Calculated properties

r2SCAN predicts that In5GeS4 (space group I4/m) (on the lattice of Sc5GeS4) has a reflectance at 589 nm of 31.42 %, a refractive index at 589 nm of 1.710, an extinction coefficient at 589 nm of 1.621, a refractive index at 193 nm of 1.433 and an extinction coefficient at 193 nm of 2.394.